Simulation summary

Pd5RuNb2 (Pbam, no. 55), neutral Pd_Ru defect, supercell size: 32 atoms, reference: pure elements | r²SCAN | formation energy 0.47 eV
Zn2Au2Ti (Cmcm, no. 63), neutral V_Zn defect (14-fold site), supercell size: 30 atoms, reference: pure elements | PBEsol | formation energy 0.69 eV
AlCuPdY3Mg3 (P3, no. 143), neutral Pd_Y defect, supercell size: 27 atoms, reference: pure elements | r²SCAN | formation energy 0.90 eV
Al2PdPt2Zr3Mg (Cm, no. 8), neutral Al_Pt defect, supercell size: 27 atoms, reference: pure elements | r²SCAN | formation energy 1.82 eV
ZnNa2GeO4 (Pc, no. 7), neutral Zn_Na defect (site 1 of 2), supercell size: 32 atoms, reference: pure elements | PBEsol | formation energy 2.11 eV
Al4Pd3Y2Mg (P-4m2, no. 115), neutral Y_Mg defect, supercell size: 40 atoms, reference: pure elements | LDA (remark: doubtful: it includes the strain energy of another functional's geometry) | formation energy -0.05 eV
Mo4TaTi (Cmmm, no. 65), neutral V_Mo defect (site 2 of 2), supercell size: 36 atoms, reference: pure elements | PBEsol | formation energy 3.85 eV
AlIr2Mg2 (Immm, no. 71), neutral V_Ir defect, supercell size: 30 atoms, reference: pure elements | SevenNet-0 (machine-learned potential) | formation energy 1.14 eV
AgAu5 (Amm2, no. 38), neutral V_Au defect (site 2 of 5), supercell of 36 atoms, under silver-rich conditions | r²SCAN | formation energy 0.53 eV
Al3CoHf2 (P6_3/mmc, no. 194), neutral Al_Hf defect, supercell size: 36 atoms, reference: pure elements | r²SCAN (remark: doubtful) | formation energy 0.91 eV
PdPtLa2P2 (P-6m2, no. 187), neutral Ar_i defect, supercell size: 24 atoms, reference: pure elements | r²SCAN | formation energy 5.65 eV
GeS2O8 (C2/m, no. 12), neutral Li_i defect, supercell size: 33 atoms, reference: pure elements | r2SCAN+D3(BJ) (remark: doubtful) | formation energy -2.51 eV
CuAg3Pd12 (P4/mmm, no. 123), neutral V_Pd defect (site 2 of 5), supercell size: 32 atoms, reference: pure elements | r²SCAN | formation energy 1.16 eV
Ga6NP5 (P3m1, no. 156), neutral V_Ga defect (site 6 of 6), supercell size: 48 atoms, reference: pure elements | PBEsol+D3 (remark: doubtful: it includes the strain energy of another functional's geometry) | formation energy 3.88 eV
InHf2N (P6_3/mmc, no. 194), neutral C_i defect, supercell size: 32 atoms, reference: pure elements | r2SCAN+SOC (remark: doubtful: it includes the strain energy of another functional's geometry) | formation energy 1.45 eV
Pd9Ta2Mg (P4/mmm, no. 123), neutral Ta_Pd defect (site 3 of 4), supercell size: 24 atoms, reference: pure elements | PET-MAD-S 1.6 (machine-learned potential) | formation energy 1.16 eV
Si11C (Pmm2, no. 25), neutral V_Si defect (site 3 of 7), supercell of 48 atoms, under silicon-rich conditions | r²SCAN (remark: doubtful) | formation energy 3.15 eV
Al2V3HfC2 (P3m1, no. 156), neutral Vac_V defect (site 3 of 3), supercell size: 32 atoms, reference: pure elements | rev-vdW-DF2 (remark: doubtful: it includes the strain energy of another functional's geometry) | formation energy 3.82 eV
Cu6Pt (R-3, no. 148), neutral V_Pt defect, supercell of 28 atoms, under copper-rich conditions | PBEsol | formation energy 1.39 eV
GaYI4 (C2/m, no. 12), neutral Y_Ga defect, supercell size: 36 atoms, reference: pure elements | r2SCAN+rVV10 | formation energy -1.53 eV
PtLa6Se3S2 (P-1, no. 2), neutral V_Se defect (site 2 of 2), supercell size: 36 atoms, reference: pure elements | r²SCAN | formation energy 5.10 eV
Y4Au3Zn (Pmm2), neutral Y vacancy (next to 3 Au and 4 Zn), 32-atom cell, from the pure elements | r²SCAN | formation energy 2.76 eV
In4GaP5 (I-4), neutral H interstitial, 30-atom cell, from the pure elements | HSE06 (remark: doubtful: it includes the strain energy of another functional's geometry) | formation energy 2.17 eV
Ru3Ta (P6_3/mmc, no. 194), neutral V_Ta defect, supercell of 24 atoms, under ruthenium-rich conditions | r2SCAN+SOC | formation energy 3.02 eV
Cu2SiTe4 (I-42m, no. 121), neutral V_Si defect, supercell size: 35 atoms, reference: pure elements | r²SCAN | formation energy 1.37 eV
HfIn2MnO6 (R3, no. 146), neutral Hf_Mn defect, supercell size: 40 atoms, reference: pure elements | HSE06 (remark: doubtful: it includes the strain energy of another functional's geometry) | formation energy -1.89 eV
Mg6Sn5Bi (C2/m), neutral Sn interstitial, 24-atom cell, from the pure elements | PBEsol | formation energy 1.52 eV
WHfN (P3m1, no. 156), neutral W_Hf defect, supercell size: 27 atoms, reference: pure elements | r²SCAN | formation energy 2.39 eV
Hf2SiAsTe2, neutral V_Si defect in a sheet, supercell size: 54 atoms, reference: pure elements | PET-MAD-S 1.6 (machine-learned potential) | formation energy 0.57 eV
Mg2Ni3Si (R-3m), neutral Si-on-Ni antisite, 24-atom cell, from the pure elements | rev-vdW-DF2 (remark: doubtful: it includes the strain energy of another functional's geometry) | formation energy 0.66 eV
CrTi3ZrC5 (R3m, no. 160), neutral V_C defect (site 1 of 5), supercell size: 40 atoms, reference: pure elements | PET-OMat-S (machine-learned potential) (remark: doubtful: the cells may differ in a second way, such as a distortion that only some of them made, so their differences needn't come from the stated change) | formation energy 0.60 eV
LaAg3Sb2 (P-3m1), neutral La interstitial, 36-atom cell, from the pure elements | AM05 (remark: doubtful: it includes the strain energy of another functional's geometry) | formation energy 2.35 eV